Calculated properties

Within transition-state theory on PBEsol, a Cu monomer at a close-packed step on V(110) (remark: the same calculation in r2SCAN+rVV10 missed its lab check on barriers; a lower route may have been missed; the prefactor is assumed, and may be tenfold off) is found to have a push-out rate per path for descending the step at 25 °C of 5500 s⁻¹, a push-out rate per path for descending the step at 100 °C of 270000 s⁻¹, a push-out rate per path for descending the step at 250 °C of 2.4e+07 s⁻¹ and a push-out rate per path for descending the step at 400 °C of 2.8e+08 s⁻¹.

Within transition-state theory on PBEsol with r²SCAN+rVV10's prefactor, a lone Zr adatom at a square-microfaceted A step on Ir(111) (remark: the same calculation in r2SCAN+rVV10 missed its lab check on barriers; the prefactor is assumed, and may be tenfold off) is found to have a push-out rate per path for descending the step at 25 °C of 0.012 s⁻¹, a push-out rate per path for descending the step at 100 °C of 9.4 s⁻¹, a push-out rate per path for descending the step at 250 °C of 18000 s⁻¹ and a push-out rate per path for descending the step at 400 °C of 1.2e+06 s⁻¹.